Calculated properties

When Ca5CuO6 [C2/m] is calculated with r2SCAN+U, the maximum on-site magnetic moment is 0.67 μ_B, the magnetization is 0.00 T and the energy by which FM order is favored over the best competing order is -1 meV per magnetic atom.
We ran r²SCAN on NdScGe [I4/mmm] (remark: 4f moments left out) and found that its maximum on-site magnetic moment is 0.25 μ_B, its magnetization is 0.16 T, its absolute spin polarisation at the Fermi level is 48 % and its energy by which FM order is favored over the best competing order is 15 meV per magnetic atom.
We ran r2SCAN+U on Cu₂GaO₂(BO₃) [P2₁/c] and found that its maximum on-site magnetic moment is 0.71 μ_B, its magnetization is 0.00 T and its energy by which FM order is favored over the best competing order is -9 meV per magnetic atom.
When SrCo₂As₂ [I4/mmm] is calculated with r²SCAN, the maximum on-site magnetic moment is 1.07 μ_B, the magnetization is 0.00 T, the absolute spin polarisation at the Fermi level is 0.00 % and the energy by which FM order is favored over the best competing order is -5 meV per magnetic atom.
When Heusler TiMnCo₂ is calculated with r²SCAN, the maximum on-site magnetic moment is 3.35 μ_B, the magnetization is 1.17 T, the absolute spin polarisation at the Fermi level is 84 % and the energy by which FM order is favored over the best competing order is 163 meV per magnetic atom.
We ran r²SCAN on FeCo₃Al₂ [P3̄m1] and found that its maximum on-site magnetic moment is 2.90 μ_B, its magnetization is 0.88 T, its absolute spin polarisation at the Fermi level is 28 % and its energy by which FM order is favored over the best competing order is 59 meV per magnetic atom.
We ran r²SCAN on Zr₃Mn₄Ge₄ [Immm] and found that its maximum on-site magnetic moment is 3.31 μ_B, its magnetization is 0.00 T, its absolute spin polarisation at the Fermi level is 0.00 % and its energy by which FM order is favored over the best competing order is -78 meV per magnetic atom.
When Ca₂LaRuO₆ [P2₁] is calculated with r²SCAN, the maximum on-site magnetic moment is 1.55 μ_B, the magnetization is 0.00 T and the energy by which FM order is favored over the best competing order is -15 meV per magnetic atom.
We ran r²SCAN on Cu₂TcBr₆ [P2₁/c] and found that its maximum on-site magnetic moment is 2.06 μ_B, its magnetization is 0.00 T and its energy by which FM order is favored over the best competing order is -23 meV per magnetic atom.
When MgV₄Os₅ [P4/mmm] is calculated with r²SCAN (remark: the magnetic order is undecided), the maximum on-site magnetic moment is 0.25 μ_B, the magnetization is 0.05 T, the absolute spin polarisation at the Fermi level is 15 % and the energy by which FM order is favored over the best competing order is 0.0 meV per magnetic atom.
When Fe₄RhSi [P4/mmm] is calculated with r²SCAN, the maximum on-site magnetic moment is 3.12 μ_B, the magnetization is 0.00 T, the absolute spin polarisation at the Fermi level is 0.00 % and the energy by which FM order is favored over the best competing order is -11 meV per magnetic atom.
When Mg₄VO₅ [R3̄m] is calculated with r2SCAN+U, the maximum on-site magnetic moment is 2.17 μ_B, the magnetization is 0.00 T and the energy by which FM order is favored over the best competing order is -284 meV per magnetic atom.